Q: What does r2SCAN meta-GGA give for an In atom (neighbours O at 2.04, 2.14, 2.15 and 2.16 Å; nearest metal In at 3.21 Å; 2.18 Å from the defect) at an O vacancy (charge +1; the missing O was bonded to 4 In; nearest metals In at 2.0 Å, In at 2.2 Å, In at 2.3 Å, In at 2.7 Å and In at 3.4 Å) in In₂O₃ in the amorphous state (remark: not checked against measurements; a learned potential made the glass; it may ionize in a larger cell; this method's Ga and In couplings were 30 to 70% too small in two measured radicals; the isotropic part lacks core polarization; this form is never the stable one in HSE06)?
A: The isotropic hyperfine parameter a for In-115 is 861 MHz, the ¹¹⁵In A-tensor principal value (smallest by absolute value) is 827 MHz, the ¹¹⁵In hyperfine coupling tensor principal component (intermediate in magnitude) is 831 MHz and the principal ¹¹⁵In hyperfine coupling constant of greatest magnitude is 924 MHz.

Q: What does r2SCAN meta-GGA give for an In atom (neighbours O at 2.10, 2.11, 2.14, 2.21 and 2.38 Å; nearest metal Zn at 2.75 Å; 5.88 Å from the defect) at an O vacancy holding one H (charge 0; as H on metal; the missing O was bonded to 2 In and 1 Ga; nearest metals Ga at 1.6 Å, In at 2.3 Å, In at 3.2 Å, Ga at 3.3 Å and In at 3.6 Å) in low-density non-crystalline InGaZnO₄ (mass density 4.75 g/cm³) (remark: not checked against measurements; a learned potential made the glass; this method's Ga and In couplings were 30 to 70% too small in two measured radicals; the isotropic part lacks core polarization; this form is never the stable one in HSE06)?
A: The isotropic hyperfine parameter a for In-115 is 117 MHz, the ¹¹⁵In A-tensor principal value (smallest by absolute value) is 113 MHz, the ¹¹⁵In hyperfine coupling tensor principal component (intermediate in magnitude) is 114 MHz and the principal ¹¹⁵In hyperfine coupling constant of greatest magnitude is 124 MHz.

Task: estimate the r2SCAN meta-GGA result for an In atom (neighbours O at 2.10, 2.11, 2.16, 2.18 and 2.22 Å; nearest metal Ga at 3.14 Å; 2.83 Å from the defect) at interstitial H (charge 0; as H on metal; nearest metals Zn at 1.9 Å, Zn at 1.9 Å, In at 2.8 Å, In at 3.0 Å and Ga at 3.2 Å) in amorphous In-Ga-Zn-O (In:Ga:Zn = 2:3:1) (remark: a learned potential made the glass; this method's Ga and In couplings were 30 to 70% too small in two measured radicals; the isotropic part lacks core polarization; this form is never the stable one in HSE06).
Answer: isotropic hyperfine parameter a for In-115 -28.2 MHz, ¹¹⁵In A-tensor principal value (smallest by absolute value) -27.2 MHz, ¹¹⁵In hyperfine coupling tensor principal component (intermediate in magnitude) -28.7 MHz and principal ¹¹⁵In hyperfine coupling constant of greatest magnitude -28.8 MHz

Task: estimate the r2SCAN meta-GGA result for an In atom (neighbours O at 2.09, 2.09, 2.10 and 2.19 Å; nearest metal In at 2.98 Å; 2.17 Å from the defect) at an O vacancy (charge +1; the missing O was bonded to 3 In and 1 Ga; nearest metals In at 2.0 Å, In at 2.2 Å, In at 2.3 Å, Ga at 2.9 Å and Zn at 3.2 Å) in amorphous In-Ga-Zn oxide (In:Ga:Zn = 3:1:2) (remark: not checked against measurements; a learned potential made the glass; this method's Ga and In couplings were 30 to 70% too small in two measured radicals; the isotropic part lacks core polarization; this form is never the stable one in HSE06).
Answer: isotropic hyperfine parameter a for In-115 962 MHz, ¹¹⁵In A-tensor principal value (smallest by absolute value) 905 MHz, ¹¹⁵In hyperfine coupling tensor principal component (intermediate in magnitude) 910 MHz and principal ¹¹⁵In hyperfine coupling constant of greatest magnitude 1071 MHz

Q: What does HSE06 on r2SCAN geometries give for an In atom (neighbours O at 2.06, 2.12, 2.17, 2.19, 2.30 and 2.45 Å; nearest metal In at 3.16 Å; 5.32 Å from the defect) at an O vacancy (charge +1; the missing O was bonded to 2 In and 1 Ga; nearest metals In at 2.0 Å, Ga at 3.1 Å, In at 3.1 Å, Ga at 3.2 Å and Ga at 3.2 Å) in In-Ga-O in the amorphous phase (In:Ga at. ratio 1:1) (remark: not checked against measurements; a learned potential made the glass; this method's Ga and In couplings were 30 to 70% too small in two measured radicals; the isotropic part lacks core polarization; this form is never the stable one in HSE06)?
A: The isotropic hyperfine parameter a for In-115 is 51.9 MHz, the ¹¹⁵In A-tensor principal value (smallest by absolute value) is 51.2 MHz, the ¹¹⁵In hyperfine coupling tensor principal component (intermediate in magnitude) is 51.6 MHz and the principal ¹¹⁵In hyperfine coupling constant of greatest magnitude is 53.0 MHz.

Task: estimate the LAK on r2SCAN geometries result for an In atom (neighbours O at 2.13, 2.17, 2.23, 2.25, 2.27 and 2.29 Å; nearest metal Ga at 3.16 Å; 5.07 Å from the defect) at an O vacancy (charge +1; the missing O was bonded to 1 In, 2 Ga and 1 Zn; nearest metals In at 2.0 Å, Ga at 2.0 Å, Zn at 2.5 Å, Ga at 2.5 Å and Ga at 3.5 Å) in amorphous In-Ga-Zn-O (In:Ga:Zn = 3:2:1) (remark: not checked against measurements; a learned potential made the glass; the isotropic part lacks core polarization; this form is never the stable one in HSE06).
Answer: isotropic hyperfine parameter a for In-115 24.4 MHz, ¹¹⁵In A-tensor principal value (smallest by absolute value) 23.2 MHz, ¹¹⁵In hyperfine coupling tensor principal component (intermediate in magnitude) 23.6 MHz and principal ¹¹⁵In hyperfine coupling constant of greatest magnitude 26.3 MHz

Q: What does LAK on r2SCAN geometries give for an In atom (neighbours O at 2.13, 2.17, 2.18, 2.21, 2.21 and 2.24 Å; nearest metal Zn at 2.96 Å; 4.85 Å from the defect) at an O vacancy (charge +1; the missing O was bonded to 1 In and 3 Zn; nearest metals In at 2.2 Å, Zn at 2.2 Å, Zn at 2.3 Å, Zn at 2.5 Å and Zn at 3.7 Å) in amorphous In-Ga-Zn-O (In:Ga:Zn = 2:1:2) (remark: not checked against measurements; a learned potential made the glass; it may ionize in a larger cell; the isotropic part lacks core polarization; this form is never the stable one in HSE06)?
A: The isotropic hyperfine parameter a for In-115 is 101 MHz, the ¹¹⁵In A-tensor principal value (smallest by absolute value) is 100 MHz, the ¹¹⁵In hyperfine coupling tensor principal component (intermediate in magnitude) is 101 MHz and the principal ¹¹⁵In hyperfine coupling constant of greatest magnitude is 102 MHz.

Q: What does r2SCAN meta-GGA give for an In atom (neighbours O at 2.08, 2.12, 2.14, 2.17 and 2.18 Å; nearest metal Zn at 3.05 Å; 5.16 Å from the defect) at an O vacancy (charge +1; the missing O was bonded to 3 Zn; nearest metals Zn at 1.7 Å, Zn at 1.8 Å, Zn at 2.1 Å, Zn at 2.9 Å and Zn at 3.2 Å) in In-Zn-O in the amorphous phase (In:Zn at. ratio 1:2) (remark: not checked against measurements; a learned potential made the glass; it may ionize in a larger cell; this method's Ga and In couplings were 30 to 70% too small in two measured radicals; the isotropic part lacks core polarization; this form is never the stable one in HSE06)?
A: The isotropic hyperfine parameter a for In-115 is 99.0 MHz, the ¹¹⁵In A-tensor principal value (smallest by absolute value) is 95.0 MHz, the ¹¹⁵In hyperfine coupling tensor principal component (intermediate in magnitude) is 96.0 MHz and the principal ¹¹⁵In hyperfine coupling constant of greatest magnitude is 106 MHz.

Task: estimate the HSE06 on r2SCAN geometries result for an In atom (neighbours O at 2.09, 2.14, 2.17, 2.18, 2.20 and 2.27 Å; nearest metal Zn at 3.03 Å; 4.89 Å from the defect) at an O vacancy (charge +1; the missing O was bonded to 1 In, 1 Ga and 1 Zn; nearest metals In at 1.9 Å, Zn at 2.0 Å, Ga at 2.7 Å, Zn at 3.4 Å and Ga at 3.5 Å) in amorphous In-Ga-Zn-O (In:Ga:Zn = 1:2:1) (remark: not checked against measurements; a learned potential made the glass; it may ionize in a larger cell; this method's Ga and In couplings were 30 to 70% too small in two measured radicals; the isotropic part lacks core polarization; this form is never the stable one in HSE06).
Answer: isotropic hyperfine parameter a for In-115 88.0 MHz, ¹¹⁵In A-tensor principal value (smallest by absolute value) 86.0 MHz, ¹¹⁵In hyperfine coupling tensor principal component (intermediate in magnitude) 86.0 MHz and principal ¹¹⁵In hyperfine coupling constant of greatest magnitude 93.0 MHz

Q: What does r2SCAN meta-GGA give for an In atom (neighbours O at 2.02, 2.05, 2.12 and 2.15 Å; nearest metal Zn at 3.14 Å; 3.97 Å from the defect) at an O vacancy holding one H (charge 0; as H on metal; the missing O was bonded to 2 Ga and 1 Zn; nearest metals Ga at 1.9 Å, Zn at 2.5 Å, Ga at 2.7 Å, Zn at 3.1 Å and Zn at 3.2 Å) in amorphous In-Ga-Zn-O (In:Ga:Zn = 1:1:2) (remark: not checked against measurements; a learned potential made the glass; this method's Ga and In couplings were 30 to 70% too small in two measured radicals; the isotropic part lacks core polarization; this form is never the stable one in HSE06)?
A: The isotropic hyperfine parameter a for In-115 is 49.8 MHz, the ¹¹⁵In A-tensor principal value (smallest by absolute value) is 48.0 MHz, the ¹¹⁵In hyperfine coupling tensor principal component (intermediate in magnitude) is 48.6 MHz and the principal ¹¹⁵In hyperfine coupling constant of greatest magnitude is 52.7 MHz.

Task: estimate the r2SCAN meta-GGA result for an In atom (neighbours O at 2.11, 2.15, 2.15, 2.19 and 2.25 Å; H at 2.17 Å; nearest metal Ga at 2.99 Å; 2.17 Å from the defect) at interstitial H (charge 0; as H on metal; nearest metals Zn at 1.9 Å, In at 2.2 Å, Ga at 2.2 Å, Ga at 3.1 Å and Ga at 3.3 Å) in amorphous In-Ga-Zn-O (In:Ga:Zn = 1:3:2) (remark: a learned potential made the glass; the structure isn't a minimum in HSE06; this method's Ga and In couplings were 30 to 70% too small in two measured radicals; the isotropic part lacks core polarization; this form is never the stable one in HSE06).
Answer: isotropic hyperfine parameter a for In-115 -214 MHz, ¹¹⁵In A-tensor principal value (smallest by absolute value) -209 MHz, ¹¹⁵In hyperfine coupling tensor principal component (intermediate in magnitude) -215 MHz and principal ¹¹⁵In hyperfine coupling constant of greatest magnitude -220 MHz

Q: What does LAK on r2SCAN geometries give for an In atom (neighbours O at 2.05, 2.09 and 2.22 Å; nearest metal Zn at 3.09 Å; 2.04 Å from the defect) with the most spin in its sphere at an O vacancy (charge +1; the missing O was bonded to 1 In and 3 Zn; nearest metals In at 2.0 Å, Zn at 2.4 Å, Zn at 2.5 Å, Zn at 2.7 Å and Zn at 3.7 Å) in amorphous In-Ga-Zn oxide (In:Ga:Zn = 5:1:6) (remark: not checked against measurements; a learned potential made the glass; the isotropic part lacks core polarization; this form is never the stable one in HSE06)?
A: The isotropic hyperfine parameter a for In-115 is 4748 MHz, the ¹¹⁵In A-tensor principal value (smallest by absolute value) is 4636 MHz, the ¹¹⁵In hyperfine coupling tensor principal component (intermediate in magnitude) is 4640 MHz and the principal ¹¹⁵In hyperfine coupling constant of greatest magnitude is 4968 MHz.

Q: What does r2SCAN meta-GGA give for an In atom (neighbours O at 2.09, 2.14, 2.14, 2.18, 2.19 and 2.47 Å; nearest metal In at 3.24 Å; 4.74 Å from the defect) at an O vacancy holding one H (charge 0; as H on metal; the missing O was bonded to 2 In and 1 Ga; nearest metals In at 2.0 Å, In at 2.1 Å, In at 3.4 Å, In at 3.5 Å and In at 3.7 Å) in amorphous In-Ga oxide (In:Ga = 3:1) (remark: not checked against measurements; a learned potential made the glass; this method's Ga and In couplings were 30 to 70% too small in two measured radicals; the isotropic part lacks core polarization; this form is never the stable one in HSE06)?
A: The isotropic hyperfine parameter a for In-115 is 60.5 MHz, the ¹¹⁵In A-tensor principal value (smallest by absolute value) is 57.3 MHz, the ¹¹⁵In hyperfine coupling tensor principal component (intermediate in magnitude) is 58.1 MHz and the principal ¹¹⁵In hyperfine coupling constant of greatest magnitude is 66.1 MHz.

Q: What does r2SCAN meta-GGA give for an In atom (neighbours O at 2.08, 2.12, 2.18, 2.21, 2.27 and 2.29 Å; nearest metal Zn at 3.11 Å; 3.53 Å from the defect) at an O vacancy (charge +1; the missing O was bonded to 2 In and 2 Zn; nearest metals Zn at 2.0 Å, In at 2.1 Å, In at 2.4 Å, Zn at 2.8 Å and In at 3.4 Å) in amorphous In-Ga-Zn-O (In:Ga:Zn = 2:1:3) (remark: not checked against measurements; a learned potential made the glass; it may ionize in a larger cell; this method's Ga and In couplings were 30 to 70% too small in two measured radicals; the isotropic part lacks core polarization; this form is never the stable one in HSE06)?
A: The isotropic hyperfine parameter a for In-115 is 109 MHz, the ¹¹⁵In A-tensor principal value (smallest by absolute value) is 109 MHz, the ¹¹⁵In hyperfine coupling tensor principal component (intermediate in magnitude) is 109 MHz and the principal ¹¹⁵In hyperfine coupling constant of greatest magnitude is 110 MHz.

Q: What does HSE06 on r2SCAN geometries give for an In atom (neighbours O at 2.08, 2.12, 2.14, 2.19 and 2.28 Å; nearest metal Zn at 3.06 Å; 5.3 Å from the defect) at an O vacancy (charge +1; the missing O was bonded to 2 In and 2 Zn; nearest metals In at 2.0 Å, Zn at 2.4 Å, In at 2.5 Å, Zn at 2.7 Å and Zn at 2.8 Å) in amorphous In-Zn oxide (In:Zn = 1:3) (remark: not checked against measurements; a learned potential made the glass; it may ionize in a larger cell; this method's Ga and In couplings were 30 to 70% too small in two measured radicals; the isotropic part lacks core polarization; this form is never the stable one in HSE06)?
A: The isotropic hyperfine parameter a for In-115 is 146 MHz, the ¹¹⁵In A-tensor principal value (smallest by absolute value) is 143 MHz, the ¹¹⁵In hyperfine coupling tensor principal component (intermediate in magnitude) is 143 MHz and the principal ¹¹⁵In hyperfine coupling constant of greatest magnitude is 152 MHz.

Q: What does r2SCAN meta-GGA give for an In atom (neighbours O at 2.12, 2.12, 2.16, 2.24, 2.27 and 2.38 Å; nearest metal In at 3.18 Å; 6.56 Å from the defect) at an O vacancy holding one H (charge 0; as H on metal; the missing O was bonded to 2 In and 1 Ga; nearest metals Ga at 1.9 Å, In at 2.2 Å, In at 2.3 Å, In at 3.4 Å and In at 3.5 Å) in In-Ga-O in the amorphous phase (In:Ga at. ratio 2:1) (remark: not checked against measurements; a learned potential made the glass; this method's Ga and In couplings were 30 to 70% too small in two measured radicals; the isotropic part lacks core polarization; this form is never the stable one in HSE06)?
A: The isotropic hyperfine parameter a for In-115 is 69.6 MHz, the ¹¹⁵In A-tensor principal value (smallest by absolute value) is 67.7 MHz, the ¹¹⁵In hyperfine coupling tensor principal component (intermediate in magnitude) is 67.9 MHz and the principal ¹¹⁵In hyperfine coupling constant of greatest magnitude is 73.1 MHz.

Q: What does LAK on r2SCAN geometries give for an In atom (neighbours O at 2.09, 2.11, 2.17 and 2.19 Å; H at 2.03 Å; nearest metal Ga at 2.90 Å; 1.8 Å from the defect) at an O vacancy holding one H (charge 0; as H on metal; the missing O was bonded to 2 In and 1 Ga; nearest metals In at 1.8 Å, Ga at 1.9 Å, In at 2.4 Å, Ga at 3.2 Å and Ga at 3.3 Å) in In-Ga-O in the amorphous phase (In:Ga at. ratio 1:2) (remark: not checked against measurements; a learned potential made the glass; it may ionize in a larger cell; the isotropic part lacks core polarization; this form is never the stable one in HSE06)?
A: The isotropic hyperfine parameter a for In-115 is 483 MHz, the ¹¹⁵In A-tensor principal value (smallest by absolute value) is 442 MHz, the ¹¹⁵In hyperfine coupling tensor principal component (intermediate in magnitude) is 449 MHz and the principal ¹¹⁵In hyperfine coupling constant of greatest magnitude is 557 MHz.